Simulation summary

crystal, space group, case, method, result, experiment
Cd₄TeSe₃, "Pmm2, #25", (122) surface plane, r2SCAN+rVV10, surface energy γ 0.44 J/m², -
Al4SiO8, C2/m, -, r2SCAN, ρ 3.55 g cm⁻³; energy relative to the most stable decomposition products 62 meV/atom; cohesive energy E_c 6.39 eV atom⁻¹, "Al4.8Si1.2O9.6 (alloy, mullite, Pbam): density 3.12 g/cm³ (single crystal, X-ray density)"
Ba₃Mo₂O₇, "I4/mmm, #139", -, HSE06, magnetic moment per atom 0.00 μ_B/atom, -
SrI4, C2/m, -, r2SCAN, calculated band-gap energy 1.79 eV, -
MgBe₂P₂, "P3̄m1, #164", -, HSE06, calculated band-gap energy 1.31 eV, -
beta-manganese monoboride, -, -, r2SCAN, magnetic moment per atom 1.04 μ_B/atom, saturation moment per atom 0.96 μB
scheelite calcium tungsten oxide, -, -, r2SCAN+rVV10, formation energy -2.91 eV atom⁻¹, "formation enthalpy -1640.2 kJ/mol (tetragonal, 298 K)"
MgGa2SnAs4, I-42m, -, "r2SCAN, on the structure from HSEsol, of the electrons alone, at long wavelengths", n (r²SCAN) 3.294; optical birefringence from the r2SCAN functional 0.045, -